Calculated properties

According to r2SCAN+rVV10//rev-vdW-DF2, the surface reaction NH2* + O* ⟶ NH* + OH* on the Ru(0001) slab (remark: the same calculation in rev-vdW-DF2 missed its lab check) has an activation barrier from the separately adsorbed reactants of 1.40 eV.
According to rev-vdW-DF2, the reaction Si2H6* + F* → SiH3SiH2* + HF* on Mo(110) precovered with 10.7 F per nm² (1.12 nm² cell) (remark: this method missed its lab check on clean surfaces' barriers; the layer rearranges into a higher form than its reference, and a lower one may exist; an adsorbed state may be short-lived; it may split as it lands; the layer has a lower arrangement that the search missed; a lower minimum lies just before the saddle) has an activation barrier from the separately adsorbed reactants of 0.92 eV.
At the RPBE//rev-vdW-DF2 level, the surface reaction IrCl3* + Si* ⟶ IrCl2* + SiCl* on the Ir(111) slab (remark: the barrier may be too low, as DFT didn't follow the whole path; a lower minimum lies just before the saddle) shows an activation barrier from the separately adsorbed reactants of 0.05 eV.
According to RPBE//rev-vdW-DF2, the reaction Rh(hfac)* + H* → Rh* + Hhfac* on Rh(211) (Hhfac: hexafluoroacetylacetone (enol), hfac: hexafluoroacetylacetonate) (remark: the saddle is only one stage's, and another may be higher; DFT didn't follow the whole path) has an activation barrier from the separately adsorbed reactants of 1.05 eV.